Simulation summary

compound, space group, method, result
RuCo2ScC, "P4/mmm, tetragonal", r2SCAN meta-GGA, cell volume per atom 12 Å3/atom
InAu11Ba, "C2/m, monoclinic", r2SCAN meta-GGA, DOS(E_F) 0.28 per eV per atom
BiAgKRb, "Amm2, orthorhombic", r²SCAN+rVV10, Pugh's ratio B/G 2.32; compressional wave velocity 2.38 km/s; transverse speed of sound 1.24 km/s; average sound speed v_avg 1.39 km/s; T_D 125 K; minimum lattice contribution to the thermal conductivity 0.25 W/m·K
GaSrSi, "P-6m2, hexagonal", r2SCAN meta-GGA, reflectivity (450 nm) 46 %; reflectivity (550 nm) 37 %; reflectivity (633 nm) 30 %; reflectivity (650 nm) 31 %
AuY5, "C2/m, monoclinic", r2SCAN meta-GGA, DOS(E_F) 0.91 per eV per atom
CsBaCrH6, P3m1, r2SCAN meta-GGA, in-plane (ab) electron effective mass 1.5 m0; electron effective mass along c 1.2 m0
KTiS2, R3m, r²SCAN with spin–orbit coupling, MAE per unit volume -0.042 MJ/m³; E_MCA -0.022 meV per magnetic atom; spin-only saturation magnetization μ₀M_s 0.14 T
GaRu2Y3, "P4/mmm, tetragonal", r2SCAN meta-GGA, L* 73; a* 5; CIELAB b* 1; CIELAB chroma C* 5
C17H15NO4S, "P-1, triclinic", r²SCAN+rVV10 shifted to the HSE06 gap, 589 nm refractive index for polarization 20° off the c-axis 1.72; refractive index at 589 nm in a direction 35° from the a axis 1.81; 589 nm refractive index along an indicatrix axis inclined at 55° to b 1.98
Ca2Ni21B6, Fm-3m, r2SCAN meta-GGA, orbital-resolved DOS at E_F for Ca 3d (eV⁻¹ per Ca atom) 0.12; orbital-resolved DOS at E_F for Ni 3d (eV⁻¹ per Ni atom) 0.71; orbital-resolved DOS at E_F for B 2p (eV⁻¹ per B atom) 0.16
Rb6Ge2O7, P21/c, HSE06 hybrid DFT, calculated E_g 4.6 eV
C10H18Cl4N4O2W, "C2/c, monoclinic", r²SCAN+rVV10, cell volume per atom 11 Å3/atom
Ir3YSi2, "Imma, orthorhombic", r2SCAN meta-GGA, bulk elastic modulus 218 GPa
Al3FeZr, "Pnma, orthorhombic", r2SCAN meta-GGA, bulk elastic modulus 109 GPa
BiSc8Sb5, "I-4, tetragonal", r2SCAN meta-GGA, net spin moment 0.4 μB per atom
PtPd2Ca2, "C2/c, monoclinic", r2SCAN meta-GGA, cell volume per atom 21 Å3/atom
LiIn3Cl4, Pmn21, r²SCAN+rVV10, nearest-neighbour Li–Cl distance 2.33 Å; nearest-neighbour In–Cl distance 2.76 Å
RbPbPS4, P212121, r²SCAN shifted to the HSE06 gap with spin–orbit coupling, a-axis refractive index at 589 nm 2.56; RI at 589 nm (along b) 2.49; refractive index along the c axis at 589 nm 2.41
Cu2BiO4, "I4_1/a, tetragonal", r2SCAN meta-GGA, net spin moment 0.0 μB per atom
AcRb3F7, "Cm, monoclinic", r2SCAN meta-GGA, nearest-neighbour Ac–F distance 2.41 Å; nearest-neighbour Rb–F distance 2.75 Å
Ga2Ni4ZrY, "P-6m2, hexagonal", r2SCAN meta-GGA, DOS(E_F) 0.68 per eV per atom
ScCu4Ga, F-43m, r2SCAN meta-GGA, occupation n_4p per Ga atom 3.0; occupied Ga 4p band center relative to the Fermi level -3.00 eV
BiBa3O3Cl3, "Pnma, orthorhombic", r²SCAN+rVV10, average Ba Bader charge 1.59 e; average Bi Bader charge 1.67 e; average O Bader charge -1.33 e; average Cl Bader charge -0.82 e
Ir5RhSc6, "Cmmm, orthorhombic", r2SCAN meta-GGA, interband ε_2 at 0.5 eV 95; interband ε_2 at 0.75 eV 89; interband ε_2 at 1 eV 61; interband ε_2 at 1.25 eV 39; interband ε_2 at 1.5 eV 23; interband ε_2 at 2 eV 11
Cu2PtMg6, "Immm, orthorhombic", r2SCAN meta-GGA, volume-normalised absorption cross-section of a small spherical particle in water over 400–700 nm 16 μm²/μm³; volume-normalised absorption cross-section of a small spherical particle in water over 700–1350 nm 2.4 μm²/μm³
BiLuO3, "R-3, rhombohedral", r2SCAN meta-GGA, modulus of rigidity 45.6 GPa; E 118 GPa; Poisson's ratio (μ) 0.29; volumetric mass density 9.64 g cm⁻³; bulk modulus (K) 86.1 GPa; universal elastic anisotropy (A_U) 0.74
Ag2PtSc8, "C2/m, monoclinic", r2SCAN meta-GGA, heat of formation -0.4 eV atom⁻¹
Pb3Cs4F10, "I4/mmm, tetragonal", r2SCAN meta-GGA, effective mass of electrons 0.64 m0
InSeBr (indium selenide bromide), "P2_1/c, monoclinic", r²SCAN+rVV10, calculated minimum vertical gap between the valence and conduction bands 2.20 eV
Fe5Ga2B2, Cmce, r2SCAN meta-GGA, occupation n_3d per Fe atom 6.8; occupied Fe 3d band center relative to the Fermi level -2.80 eV; occupation n_4s per Ga atom 1.2; occupied Ga 4s band center relative to the Fermi level -7.16 eV; occupation n_4p per Ga atom 2.4; occupied Ga 4p band center relative to the Fermi level -3.92 eV
Ta4SrS8, "C2/m, monoclinic", r2SCAN meta-GGA, distance to the convex hull 88 meV/atom; cohesive energy E_c 5.79 eV atom⁻¹; volumetric mass density 5.96 g cm⁻³; ΔE_f with SOC -1.381 eV atom⁻¹
Nd2V2O4(SeO3)4·H2O, "C2/c, monoclinic", r2SCAN meta-GGA, nearest-neighbour H–O distance 0.97 Å; nearest-neighbour V–O distance 1.58 Å; nearest-neighbour Se–O distance 1.68 Å; nearest-neighbour Nd–O distance 2.44 Å